missing oxygen atom with 2 added fluorine atoms near the monolayer-WSe2/amorphous-Al2O3 interface, 1.7 Å into the amorphous Al2O3 from interface 1; HSE06+D3(BJ) (remark: one site in one model; not checked against measurements); ΔE_pass vs. F2 molecules, Fermi level at the monolayer WSe2 midgap (exothermic < 0) -9.76 eV; passivation reaction energy (negative if exothermic) from 2 HF, releasing H2 (Fermi level at mid-gap of monolayer WSe2) -3.95 eV
V_O+F near the SiO2/relaxed Si0.5Ge0.5(001) interface, 0.0 Å into the amorphous SiO2 from interface 1; DFT-r2SCAN (remark: one site in one model; its depth differs with its charge; not checked against measurements); ΔE_rxn for passivation at E_F = (E_C + E_V)/2 of Si0.5Ge0.5 (molecular F2 reservoir, negative = exothermic) -3.07 eV; ΔE_r of passivation by HF releasing 1/2 H2 (ΔE_r < 0 exothermic), E_F = midgap of Si0.5Ge0.5 -0.25 eV
regular Si-Si bond with an added F atom near the SiO2/relaxed Si0.25Ge0.75(001) interface, 0.7 Å into the Si0.25Ge0.75 from interface 2; DFT-r2SCAN (remark: one site in one model; the passivant doesn't stay bonded at the defect; the defect moves or rebonds away from this site; not checked against measurements); ΔE_rxn for passivation at E_F = (E_C + E_V)/2 of Si0.25Ge0.75 (molecular F2 reservoir, negative = exothermic) -3.52 eV; ΔE_r of passivation by HF releasing 1/2 H2 (ΔE_r < 0 exothermic), E_F = midgap of Si0.25Ge0.75 -0.70 eV
indium dangling bond with two P neighbours and one O neighbour plus an added F atom, near an Al2O3/InP(001) (In-terminated) interface, 0.3 Å into the InP from interface 2, the lower cation-terminated (001) face of InP against Al2O3; DFT-HSE06 (remark: one site in one model; the defect moves or rebonds away from this site; the site was built around H, so may be tight; a lower structure may be missing; the passivant also bonds to other atoms; not checked against measurements); ΔE_rxn for passivation at E_F = (E_C + E_V)/2 of InP (molecular F2 reservoir, negative = exothermic) -3.71 eV; ΔE_r of passivation by HF releasing 1/2 H2 (ΔE_r < 0 exothermic), E_F = midgap of InP -0.81 eV
(V_O + F) near the interface of β-Ga2O3(-201) with overlying amorphous Al2O3, 1.0 Å into the amorphous Al2O3 from interface 2; HISS (remark: one site in one model; a lower structure may be missing; not checked against measurements); passivation reaction energy (negative if exothermic) exchanging atoms with F2 molecules (Fermi level at mid-gap of β-Ga2O3) -3.83 eV; passivation reaction energy (negative if exothermic) from HF, releasing 1/2 H2 (Fermi level at mid-gap of β-Ga2O3) -0.79 eV
(110)-oriented Si with a HfO2/SiO2 stack on top, Si dangling bond (backed by three Si, a centre of the Pb family) with added F near the interface, 0.9 Å into the Si from interface 1, the upper (110) face of Si against SiO2; HISS (remark: one site in one model; the site was built around H, so may be tight; a lower structure may be missing; not checked against measurements); ΔE_pass (molecular F2 reference, E_F at Si midgap, negative if exothermic) -4.38 eV; ΔE_rxn for passivation (HF in, 1/2 H2 out, E_F at Si midgap, neg. = exothermic) -1.34 eV
N dangling bond + F, backed by two Si, near the interface of Si3N4 on polar Al0.25Ga0.75N faces, 1.8 Å into the amorphous Si3N4 from interface 2, the N face, (000-1), of Al0.25Ga0.75N against Si3N4; DFT-HSE06 (remark: one site in one model; the site was built around H, so may be tight; a lower structure may be missing; the passivant doesn't stay bonded at the defect; the defect moves or rebonds away from this site; not checked against measurements); ΔE_rxn for passivation at E_F = (E_C + E_V)/2 of Al0.25Ga0.75N (molecular F2 reservoir, negative = exothermic) -1.50 eV; ΔE_r of passivation by HF releasing 1/2 H2 (ΔE_r < 0 exothermic), E_F = midgap of Al0.25Ga0.75N 1.40 eV
an O vacancy with added 2 F near the interface of Si4O5N2 on Si(001), 1.5 Å into the amorphous Si4O5N2 from interface 1; DFT-HSE06 (remark: one site in one model; not checked against measurements); ΔE_pass (molecular F2 reference, E_F at Si midgap, negative if exothermic) -8.34 eV; passivation reaction energy (negative if exothermic) from 2 HF, releasing H2 (Fermi level at mid-gap of Si) -2.53 eV